Relaxed structures from a DFT study of interstitial C at the threading mixed (a+c) dislocation in AlN (P63mc)

They can include metastable forms and reference structures, such as a clean host or a free molecule. Learned potentials proposed many of the starting structures, and made any amorphous part.

The defect in the dipole's cell (Al336CN336, charge +2), relaxed in r2SCAN:
673
Lattice="18.421 -18.8895 1.8583 18.7425 18.8895 -2.6399 0 0 9.9566" pbc="T T T"
N 22.893 11.659 -1.542
Al 27.477 7.242 -1.419
N 16.71 11.746 -1.446
N 19.833 11.7 -1.409
Al 25.932 9.86 -1.276
N 21.571 14.379 -1.26
Al 13.496 9.924 -1.164
N 18.498 14.423 -1.197
N 15.387 14.496 -1.209
Al 26.061 4.582 -1.052
Al 24.429 7.212 -1.086
Al 15.11 7.197 -1.005
Al 22.874 9.874 -0.999
Al 24.463 12.525 -1.018
Al 18.259 7.211 -0.886
Al 21.365 7.202 -0.913
Al 16.66 9.912 -0.929
Al 19.79 9.893 -0.883
Al 15.17 12.641 -0.862
N 20.409 17.101 -0.936
N 17.333 17.159 -0.88
Al 27.904 2.033 -0.758
Al 16.833 4.513 -0.806
Al 19.955 4.517 -0.777
Al 23.032 4.521 -0.85
Al 18.318 12.598 -0.76
Al 21.416 12.571 -0.807
Al 24.848 1.853 -0.684
Al 34.539 1.027 -0.571
Al 31.432 1.25 -0.596
Al 18.679 1.818 -0.591
Al 21.766 1.82 -0.616
Al 29.59 -0.475 -0.486
Al 17.029 15.343 -0.496
Al 20.104 15.289 -0.537
Al 26.648 -0.794 -0.407
N 31.861 4.675 -0.317
Al 18.942 18.022 -0.217
N 30.692 -4.052 -0.105
Al 9.447 0.453 -0.071
Al 33.411 3.72 -0.074
Al 28.597 -3.384 0.01
N 7.098 4.415 -0.015
Al 6.565 0.782 0.063
Al 3.515 0.874 0.085
Al 13.175 -3.683 0.224
N 28.954 4.665 0.312
N 8.831 7.097 0.287
Al 5.435 3.539 0.394
N 10.399 9.906 0.421
N 10.373 4.272 0.468
N 27.423 7.261 0.46
Al 30.368 -6.201 0.557
N 8.717 -4.665 0.627
Al 8.624 3.429 0.6
N 11.963 7.118 0.641
N 25.889 9.888 0.609
Al 11.761 -6.37 0.698
Al 30.526 3.941 0.716
Al 7.189 6.202 0.693
N 7.168 -7.273 0.787
N 26.046 4.561 0.828
N 24.406 7.214 0.8
N 13.518 9.945 0.752
Al 29 6.425 0.875
N 15.124 7.195 0.907
N 22.845 9.892 0.892
N 24.407 12.566 0.869
Al 10.25 -9.017 0.967
Al 10.271 -3.871 0.989
N 13.678 4.413 0.954
N 23.042 4.507 1.042
Al 10.358 6.116 1.03
N 18.266 7.21 1.018
N 21.361 7.202 0.982
Al 27.463 9.018 1.032
N 16.663 9.929 0.979
N 19.776 9.908 1.016
N 15.166 12.669 1.035
N 32.702 -1.55 1.071
N 27.961 1.958 1.124
N 16.854 4.496 1.102
N 19.973 4.506 1.123
N 18.288 12.623 1.142
N 21.372 12.601 1.088
Al 8.742 -6.412 1.196
N 5.825 -4.574 1.17
N 24.882 1.822 1.215
Al 11.931 8.96 1.18
Al 32.372 -3.361 1.262
N 34.535 1.044 1.33
N 31.474 1.344 1.295
N 12.504 1.612 1.322
N 15.608 1.763 1.303
N 18.703 1.801 1.311
N 21.794 1.801 1.285
Al 25.972 6.351 1.301
N 29.577 -0.53 1.379
Al 27.607 3.749 1.385
Al 13.555 6.252 1.409
Al 24.405 8.988 1.368
Al 13.549 11.752 1.356
N 20.028 15.325 1.361
N 16.924 15.358 1.398
N 7.8 -1.967 1.5
N 20.52 -0.907 1.513
N 23.603 -0.9 1.492
N 26.672 -0.84 1.483
Al 12.163 3.436 1.534
Al 22.924 6.306 1.539
Al 15.081 9.01 1.461
Al 22.914 11.653 1.547
N 4.737 -1.833 1.62
N 11.323 -1.33 1.627
N 14.352 -0.995 1.624
N 17.436 -0.918 1.554
Al 24.608 3.634 1.632
Al 16.715 6.309 1.594
Al 19.838 6.309 1.631
Al 18.227 9.007 1.59
Al 21.333 8.988 1.557
Al 16.711 11.714 1.635
N 22.327 -14.385 1.718
N 19.211 -14.334 1.741
Al 7.389 -3.747 1.729
N 19.233 -3.614 1.735
N 22.329 -3.616 1.704
N 25.459 -3.59 1.749
Al 34.325 -0.766 1.727
Al 15.322 3.579 1.709
Al 21.546 3.61 1.743
Al 19.84 11.683 1.671
N 18.87 18.055 1.678
N 16.167 -3.635 1.849
N 9.418 0.486 1.79
Al 18.45 3.611 1.766
N 33.383 3.786 1.794
Al 15.289 14.448 1.784
Al 21.56 14.356 1.824
N 16.151 -14.269 1.9
N 20.929 -11.685 1.87
N 24.076 -11.737 1.922
N 19.422 -8.992 1.947
N 22.541 -9.02 1.918
N 17.833 -6.31 1.946
N 20.929 -6.317 1.855
N 24.052 -6.322 1.881
N 28.686 -3.496 1.918
Al 31.321 -0.495 1.85
Al 23.374 0.921 1.921
Al 26.488 1.005 1.868
Al 18.475 14.387 1.876
Al 18.87 -17.964 1.989
N 17.83 -11.645 1.971
N 25.684 -9.03 2.032
N 27.2 -6.275 2.037
Al 4.41 -3.641 1.995
N 6.57 0.822 1.952
Al 14.129 0.832 2
N 3.526 0.9 1.982
Al 17.197 0.896 1.978
Al 20.28 0.906 1.959
Al 29.628 1.47 1.956
N 16.334 -8.982 2.12
N 13.148 -3.759 2.089
Al 33.063 2.007 2.077
Al 20.387 17.077 2.139
Al 20.739 -15.289 2.23
N 14.76 -11.61 2.24
N 14.771 -6.342 2.172
Al 19.01 -1.802 2.191
Al 22.09 -1.798 2.158
Al 25.181 -1.756 2.161
Al 28.296 -1.614 2.163
Al 11.177 0.521 2.173
Al 17.316 17.128 2.191
Al 17.672 -15.24 2.32
Al 15.944 -1.825 2.27
Al 9.495 -1.494 2.334
Al 6.358 -1.015 2.288
N 5.456 3.574 2.301
Al 22.469 -12.616 2.423
N 13.259 -8.973 2.437
Al 17.729 -4.507 2.437
Al 20.796 -4.507 2.353
Al 23.903 -4.5 2.359
Al 12.901 -1.969 2.386
Al 3.266 -0.919 2.361
Al 19.371 -12.574 2.455
Al 20.972 -9.902 2.502
Al 24.09 -9.935 2.539
Al 19.392 -7.2 2.509
Al 22.487 -7.214 2.471
N 30.399 -6.119 2.462
Al 27.07 -4.428 2.45
N 8.645 3.442 2.494
N 30.397 3.684 2.476
Al 16.314 -12.528 2.644
Al 17.892 -9.876 2.611
Al 25.617 -7.205 2.563
N 11.709 -6.34 2.576
Al 14.713 -4.552 2.641
N 7.216 6.22 2.601
N 11.717 -11.595 2.656
Al 27.228 -9.962 2.724
Al 16.335 -7.203 2.68
Al 8.203 1.594 2.653
Al 5.125 1.745 2.669
Al 2.05 1.809 2.687
N 10.198 -8.993 2.847
Al 28.75 -7.153 2.807
N 10.141 -3.654 2.76
Al 31.95 4.6 2.802
N 28.95 6.365 2.753
Al 14.831 -9.851 2.87
N 27.417 8.985 2.915
Al 13.289 -12.472 3.028
Al 13.289 -7.206 2.999
Al 7.1 4.371 3.048
N 10.413 6.122 2.953
N 8.684 -6.358 3.075
Al 11.7 -4.551 3.092
N 32.152 -3.468 3.119
N 11.964 8.957 3.1
Al 30.415 -4.326 3.151
N 25.924 6.312 3.187
Al 11.781 -9.847 3.255
N 27.518 3.665 3.251
N 13.582 6.243 3.32
Al 8.793 7.068 3.349
N 24.367 8.969 3.256
N 13.56 11.761 3.262
Al 10.259 -7.244 3.441
N 12.139 3.451 3.424
Al 29.07 4.629 3.428
N 22.885 6.282 3.433
N 15.096 9.015 3.373
N 22.893 11.659 3.436
N 24.548 3.592 3.523
N 16.71 6.301 3.499
N 19.813 6.296 3.531
N 18.218 9.016 3.493
N 21.311 8.984 3.453
Al 10.339 9.854 3.493
N 16.706 11.751 3.545
N 7.282 -3.66 3.594
N 34.24 -0.769 3.609
N 15.299 3.563 3.615
N 21.5 3.58 3.641
Al 10.409 4.285 3.551
Al 27.476 7.244 3.56
N 19.833 11.699 3.57
Al 8.837 -4.622 3.745
N 31.3 -0.562 3.721
N 18.416 3.589 3.67
Al 11.941 7.107 3.701
Al 25.932 9.861 3.703
N 21.573 14.377 3.717
N 15.345 14.516 3.723
N 23.327 0.882 3.822
N 26.437 0.958 3.771
N 29.563 1.329 3.843
Al 13.499 9.907 3.825
N 18.505 14.415 3.778
N 18.874 -17.943 3.889
Al 7.218 -7.253 3.885
N 4.329 -3.594 3.886
N 14.101 0.799 3.895
N 17.161 0.864 3.877
N 20.238 0.873 3.86
Al 26.059 4.583 3.926
Al 24.428 7.212 3.892
N 11.156 0.553 4.048
N 33.035 2.044 3.958
Al 13.653 4.447 4.016
Al 15.111 7.191 3.975
Al 16.657 9.911 4.048
Al 22.874 9.874 3.979
Al 24.463 12.525 3.96
N 20.408 17.101 4.04
N 20.751 -15.266 4.132
N 18.968 -1.836 4.089
N 22.05 -1.832 4.059
N 25.142 -1.797 4.062
N 28.231 -1.672 4.054
Al 32.648 -1.661 4.092
Al 23.03 4.522 4.128
Al 18.259 7.211 4.092
Al 21.365 7.202 4.065
Al 19.79 9.892 4.095
Al 15.148 12.647 4.093
N 17.333 17.159 4.095
N 17.67 -15.218 4.214
N 15.901 -1.865 4.165
N 9.433 -1.382 4.236
N 6.292 -0.958 4.189
Al 27.9 2.033 4.218
Al 16.833 4.511 4.173
Al 19.954 4.518 4.201
Al 18.318 12.594 4.22
Al 21.416 12.57 4.17
N 22.48 -12.595 4.325
Al 5.841 -4.595 4.269
N 17.684 -4.537 4.33
N 20.759 -4.532 4.252
N 23.864 -4.527 4.262
N 26.995 -4.469 4.349
N 12.88 -2.025 4.265
N 3.197 -0.874 4.26
Al 24.841 1.858 4.292
N 19.366 -12.558 4.351
N 20.965 -9.896 4.401
N 24.1 -9.93 4.445
N 19.365 -7.211 4.404
N 22.476 -7.224 4.374
Al 34.512 1.001 4.393
Al 31.427 1.227 4.381
Al 12.505 1.674 4.393
Al 15.589 1.791 4.378
Al 18.677 1.818 4.387
Al 21.762 1.821 4.362
Al 20.111 15.289 4.438
N 16.293 -12.511 4.529
N 17.868 -9.873 4.503
N 25.623 -7.22 4.474
N 14.649 -4.589 4.524
Al 29.565 -0.487 4.5
N 8.149 1.663 4.544
Al 17.055 15.343 4.456
Al 17.403 -17.021 4.62
N 27.25 -9.977 4.639
N 16.29 -7.219 4.568
Al 7.748 -2.041 4.601
Al 17.415 -0.895 4.632
Al 20.488 -0.888 4.591
Al 23.56 -0.873 4.571
Al 26.617 -0.78 4.563
N 1.996 1.848 4.585
N 5.078 1.793 4.567
N 28.761 -7.211 4.705
Al 4.71 -1.864 4.698
Al 11.294 -1.212 4.723
Al 14.337 -0.954 4.701
N 31.869 4.681 4.664
Al 19.251 -14.364 4.825
Al 22.349 -14.415 4.793
N 14.789 -9.865 4.756
Al 19.21 -3.597 4.814
Al 22.283 -3.598 4.779
Al 25.365 -3.564 4.811
Al 18.947 18.023 4.76
N 13.237 -12.512 4.906
Al 20.941 -11.698 4.948
N 13.231 -7.236 4.882
Al 20.911 -6.306 4.933
Al 16.163 -3.609 4.935
Al 28.397 -3.395 4.923
Al 9.446 0.453 4.908
Al 33.411 3.713 4.903
Al 16.212 -14.301 4.993
Al 24.066 -11.754 4.991
Al 19.429 -8.99 5.029
Al 22.527 -9.021 4.992
Al 17.835 -6.296 5.03
Al 24.013 -6.311 4.954
N 11.614 -4.632 4.959
N 30.114 -4.43 5.04
Al 6.562 0.782 5.042
N 7.096 4.413 4.963
Al 17.864 -11.655 5.058
N 11.733 -9.878 5.136
Al 25.651 -9.041 5.096
Al 27.137 -6.262 5.098
Al 3.51 0.873 5.062
Al 16.359 -8.978 5.21
Al 13.174 -3.683 5.202
Al 14.813 -11.63 5.333
N 10.199 -7.278 5.32
Al 14.791 -6.321 5.267
N 28.953 4.671 5.289
N 8.827 7.093 5.267
Al 30.3 -6.353 5.399
Al 5.434 3.539 5.373
N 10.373 4.271 5.447
N 27.423 7.263 5.439
N 10.376 9.892 5.413
Al 13.303 -8.982 5.532
N 8.717 -4.665 5.605
Al 8.623 3.429 5.578
N 11.962 7.118 5.619
N 25.888 9.889 5.587
Al 11.761 -6.37 5.676
Al 30.527 3.95 5.68
Al 7.187 6.2 5.673
N 13.511 9.961 5.742
Al 11.778 -11.619 5.755
N 7.168 -7.273 5.765
N 26.044 4.563 5.806
N 24.405 7.215 5.778
N 24.407 12.566 5.847
Al 10.249 -9.016 5.945
N 13.678 4.414 5.933
Al 29 6.428 5.853
N 15.122 7.199 5.888
N 22.844 9.892 5.87
Al 10.271 -3.871 5.967
N 32.681 -1.562 6.026
N 23.04 4.51 6.02
Al 10.357 6.116 6.009
N 18.265 7.212 5.996
N 21.36 7.203 5.96
Al 27.462 9.019 6.011
N 16.657 9.931 5.954
N 19.774 9.908 5.994
N 15.14 12.712 6.01
N 5.826 -4.574 6.148
N 27.96 1.962 6.101
N 16.853 4.498 6.08
N 19.971 4.507 6.101
N 18.282 12.628 6.123
N 21.37 12.601 6.067
Al 8.742 -6.412 6.174
N 24.874 1.83 6.193
Al 11.925 8.961 6.156
N 34.532 1.05 6.295
N 31.474 1.335 6.273
N 12.504 1.612 6.3
N 15.607 1.764 6.282
N 18.701 1.802 6.29
N 21.79 1.803 6.263
Al 25.972 6.353 6.279
Al 24.404 8.989 6.346
Al 13.481 11.793 6.32
N 20.042 15.328 6.336
Al 32.562 -3.301 6.418
N 29.563 -0.545 6.367
Al 27.607 3.754 6.361
Al 13.554 6.253 6.388
Al 15.074 9.018 6.439
N 16.965 15.372 6.357
N 17.343 -16.992 6.513
N 7.8 -1.967 6.478
N 17.433 -0.918 6.532
N 20.512 -0.906 6.491
N 23.584 -0.894 6.47
N 26.632 -0.81 6.455
Al 12.162 3.436 6.512
Al 22.923 6.308 6.517
Al 21.332 8.989 6.535
Al 22.913 11.653 6.525
N 4.738 -1.833 6.597
N 11.322 -1.33 6.605
N 14.351 -0.995 6.602
Al 24.606 3.638 6.612
Al 16.713 6.311 6.572
Al 19.837 6.31 6.61
Al 18.223 9.008 6.568
Al 16.699 11.711 6.602
Al 19.837 11.682 6.65
N 22.325 -14.387 6.696
N 19.208 -14.337 6.72
Al 7.39 -3.747 6.707
N 19.225 -3.614 6.713
N 22.304 -3.615 6.683
N 25.381 -3.585 6.721
Al 34.331 -0.751 6.679
Al 15.321 3.58 6.687
Al 18.448 3.612 6.745
Al 21.544 3.612 6.721
N 18.891 18.061 6.656
N 20.927 -11.687 6.848
N 20.924 -6.318 6.834
N 16.164 -3.635 6.828
N 28.348 -3.401 6.794
Al 31.31 -0.492 6.822
N 9.418 0.487 6.769
Al 26.478 1.022 6.848
N 33.383 3.782 6.773
Al 21.568 14.355 6.803
N 16.149 -14.272 6.878
N 24.075 -11.738 6.901
N 17.829 -11.646 6.95
N 19.42 -8.993 6.926
N 22.538 -9.022 6.896
N 17.831 -6.31 6.925
N 24.04 -6.321 6.862
N 6.57 0.823 6.93
Al 20.278 0.907 6.938
Al 23.369 0.925 6.899
Al 29.637 1.502 6.938
Al 15.454 14.413 6.881
Al 18.505 14.389 6.859
Al 18.86 -17.969 6.966
N 25.68 -9.032 7.008
N 27.179 -6.253 7.016
Al 29.876 -4.4 6.994
Al 4.412 -3.641 6.973
Al 14.129 0.833 6.979
N 3.525 0.9 6.96
Al 17.195 0.897 6.957
N 16.333 -8.982 7.099
N 13.147 -3.759 7.068
Al 22.079 -1.796 7.138
Al 25.157 -1.748 7.136
Al 28.231 -1.57 7.141
Al 33.064 2.004 7.055
Al 20.401 17.078 7.12
Al 20.737 -15.29 7.208
N 14.761 -11.608 7.218
N 14.77 -6.342 7.15
Al 15.942 -1.825 7.248
Al 19.005 -1.802 7.17
Al 11.177 0.521 7.151
Al 17.348 17.141 7.177
Al 17.668 -15.246 7.296
N 30.298 -6.229 7.3
Al 20.783 -4.508 7.334
Al 23.865 -4.5 7.343
Al 9.494 -1.493 7.313
Al 6.358 -1.014 7.266
Al 3.268 -0.918 7.338
N 5.457 3.577 7.28
Al 19.369 -12.576 7.433
Al 22.468 -12.617 7.402
N 13.26 -8.973 7.416
Al 22.481 -7.217 7.45
Al 17.725 -4.507 7.416
Al 12.9 -1.969 7.365
N 30.395 3.672 7.441
Al 20.971 -9.904 7.48
Al 24.087 -9.936 7.517
Al 19.389 -7.201 7.487
Al 25.608 -7.208 7.536
Al 26.938 -4.415 7.46
N 8.645 3.444 7.473
Al 16.313 -12.53 7.621
N 11.718 -11.594 7.634
Al 17.891 -9.877 7.59
N 11.708 -6.34 7.555
Al 14.711 -4.552 7.619
Al 8.203 1.596 7.632
Al 5.125 1.747 7.647
N 7.221 6.228 7.582
Al 27.217 -9.969 7.71
Al 16.334 -7.203 7.658
N 10.141 -3.654 7.738
Al 2.051 1.81 7.665
N 28.952 6.361 7.732
Al 14.832 -9.851 7.848
N 10.198 -8.993 7.826
Al 28.735 -7.167 7.793
Al 31.948 4.594 7.777
N 10.415 6.128 7.931
N 27.418 8.984 7.893
Al 13.291 -12.469 8.007
Al 13.289 -7.206 7.977
Al 7.102 4.375 8.027
N 8.683 -6.358 8.053
Al 11.7 -4.551 8.07
N 11.971 8.966 8.072
Al 11.782 -9.846 8.233
N 27.52 3.663 8.229
N 25.925 6.312 8.165
N 24.367 8.969 8.234
N 32.364 -3.339 8.31
N 13.582 6.247 8.298
Al 8.801 7.08 8.329
N 15.093 9.027 8.349
N 13.544 11.813 8.255
Al 10.258 -7.244 8.419
N 12.139 3.453 8.402
Al 29.074 4.625 8.407
N 22.885 6.281 8.412
N 21.311 8.985 8.431
N 24.551 3.59 8.503
Al 10.41 4.288 8.529
N 16.708 6.304 8.477
N 19.813 6.296 8.509
N 18.219 9.015 8.471
Al 10.37 9.891 8.473
C 31.088 -3.825 8.585
N 7.284 -3.66 8.572
N 34.3 -0.725 8.569
N 15.299 3.564 8.593
N 18.416 3.589 8.648
N 21.501 3.579 8.62
Al 8.838 -4.622 8.724
N 31.331 -0.546 8.692
Al 11.942 7.114 8.68
N 20.241 0.873 8.839
N 23.333 0.881 8.802
N 26.448 0.952 8.754
N 29.573 1.339 8.822
N 18.873 -17.943 8.866
Al 7.217 -7.253 8.863
N 4.333 -3.593 8.863
N 14.102 0.799 8.874
N 17.162 0.864 8.856
N 33.048 2.048 8.94
N 22.061 -1.832 9.039
N 25.165 -1.796 9.041
N 28.276 -1.679 9.044
N 11.157 0.553 9.026
Al 13.652 4.449 8.994
N 20.751 -15.265 9.11
N 15.904 -1.864 9.144
N 18.973 -1.836 9.069
N 17.67 -15.217 9.191
Al 5.844 -4.596 9.248
N 20.772 -4.53 9.233
N 12.881 -2.024 9.243
Al 32.748 -1.496 9.174
N 9.434 -1.382 9.214
N 6.295 -0.958 9.168
N 3.205 -0.872 9.237
N 19.367 -12.557 9.329
N 22.482 -12.592 9.304
N 17.688 -4.537 9.309
N 23.904 -4.519 9.251
N 20.969 -9.894 9.379
N 24.108 -9.922 9.425
N 19.37 -7.21 9.383
N 22.487 -7.219 9.353
N 27.114 -4.432 9.379
Al 12.505 1.674 9.371
Al 15.59 1.791 9.357
N 16.292 -12.512 9.507
N 17.869 -9.872 9.481
N 16.292 -7.219 9.547
N 25.653 -7.202 9.451
N 14.651 -4.589 9.503
N 8.15 1.664 9.522
N 5.081 1.794 9.545
Al 17.403 -17.019 9.593
N 27.266 -9.951 9.626
Al 7.75 -2.042 9.579
Al 17.418 -0.895 9.61
Al 20.495 -0.889 9.57
Al 23.575 -0.874 9.551
N 2.003 1.85 9.562
N 14.79 -9.866 9.734
N 28.847 -7.106 9.726
Al 4.715 -1.864 9.677
Al 11.295 -1.211 9.702
Al 14.338 -0.954 9.679
Al 19.251 -14.363 9.802
Al 22.35 -14.413 9.771
Al 19.216 -3.596 9.793
Al 22.302 -3.596 9.761
Al 25.417 -3.549 9.81
N 13.236 -12.515 9.885
Al 20.942 -11.696 9.927
N 13.231 -7.237 9.861
Al 20.917 -6.305 9.912
Al 24.029 -6.307 9.934
N 11.615 -4.633 9.938
Al 16.165 -3.609 9.914
Al 16.212 -14.302 9.971
Al 17.864 -11.655 10.037
Al 24.069 -11.748 9.97
Al 19.431 -8.989 10.008
Al 22.532 -9.018 9.971
Al 17.837 -6.296 10.008
N 11.733 -9.879 10.114
Al 25.661 -9.029 10.08
Al 27.171 -6.244 10.094
Al 16.36 -8.979 10.188
Al 14.792 -6.321 10.245
Al 14.812 -11.631 10.312
N 10.199 -7.278 10.298
Al 13.303 -8.982 10.511
Al 11.778 -11.62 10.734
N 17.358 -16.98 11.49
